Calculated properties

compound	symmetry	theory	result
triclinic BaZn3(NH2)3ClF4	P1	r²SCAN	average volume per atom 14.1 Å^3/atom
triclinic CsZn4Ga5Te3Se9(1-10) surface	P1	r2SCAN+rVV10	surface energy σ 0.49 J/m²
orthorhombic SrFe2OS2	Pmmn	r2SCAN+rVV10	splitting between the lowest and next conduction bands at the conduction band minimum 0.00 eV; minimum splitting between the top two valence bands near the VBM 0.00 eV; hole effective mass in the lightest direction 3.99 m₀; largest principal effective mass of holes 16.97 m₀; depth of the highest opposite-spin valence state below the valence band maximum 0.00 eV; splitting between the top two valence bands at the VBM 0.00 eV
NaLi2Ti8Ga9	P4/nmm	r2SCAN+rVV10	average volume per atom 16.8 Å^3/atom